Simulation summary

1. glassy MgSiO$_3$, reaction Mg-O + H2 → Mg-H + H-O of one molecule with one Mg-O bond, at one 2.21 Å bond picked as typical, with the attacked Mg bonded to 5 O, and the leaving O to 2 Si and 1 Mg at angles of 90° and 120° to the bond: r2SCAN+rVV10 (remark: not checked against measurements; a learned potential made the glass; other bonds change too; the search is unsure in glasses with a metal) energy of the molecule beside the bond before it reacts (relative to the free gas and the empty glass) -0.06 eV
2. a free-standing (110) film of 6 cation layers cut from rutile (P42/mnm) GeO2, 2×1 cell, bare, doped with 1 Hf for Ge per 36 Å² cell, dopants in the outermost cation layer: r2SCAN+rVV10 (remark: not checked against measurements) mean change on doping in the bond vectors of cation layer 1 (counted from the face near the dopants) 0.14 Å, mean change on doping in the bond vectors of cation layer 2 (counted from the face near the dopants) 0.04 Å, mean change on doping in the bond vectors of cation layer 3 (counted from the face near the dopants) 0.01 Å, mean change on doping in the bond vectors of cation layer 4 (counted from the face near the dopants) 0.01 Å, mean change on doping in the bond vectors of cation layer 5 (counted from the face near the dopants) 0.00 Å, mean change on doping in the bond vectors of cation layer 6 (counted from the face near the dopants) 0.00 Å
3. bare Si(100), with buckled dimers (p(2×2)), one impact of a neutral 50 eV Xe atom, incident along the normal, aimed at a point 0.1 Å from the highest Si atom, on a line that passes 0.10 Å from Si at the top and 1.82 Å from Si 1.4 Å below the top, slab at 0 K, at the moment of the greatest force on the projectile: r2SCAN molecular dynamics (remark: the slab is thin for this impact; one trajectory, not a mean) depth of the projectile (below the host's highest atom, negative above it) -1.42 Å
4. reaction Ni(Me-amd)2(g) + 2 Al(CH3)3(g) → NiAl(s) + Al(Me-amd)(CH3)2(g) + CH3NC(CH3)NCH2(g) + 1/2 H2(g) + 4 CH3(g), Me-amd: N,N'-dimethylacetamidinate: r2SCAN+rVV10//rev-vdW-DF2 (remark: this method missed its lab check, putting depositions too far uphill) electronic reaction energy 4.17 eV, reaction free energy with each gas at 1 bar (200 °C) 1.49 eV, reaction free energy with each gas at 1 bar (300 °C) 1.02 eV, reaction free energy with each gas at 1 bar (400 °C) 0.56 eV